Computed values

YScCu, (110) thin film, thickness t ≈ 12 Å (ordered-cell indices), Ag substitution at the outermost Cu sites
functional: GGA-PBEsol
average nearest-neighbour interatomic distance: 2.796 Å
thickness excluding van der Waals radii: 9.421 Å
shortest interatomic distance between a substituted site and the remainder of the film: 2.793 Å

ZrTe2 (R-3m), freestanding sheet, 2L
functional: HSE06+D3(BJ)
work function: 4.9 eV

BeCuGaSe3 (Cm), (010) surface, 3.8 Å film
functional: r²SCAN
surface formation energy: 0.3 J/m²

UGeO4 (I4_1/a), (001) surface plane, 5.5 Å thick
functional: MS-B86bl
maximum local spin moment: 1.982 Bohr magnetons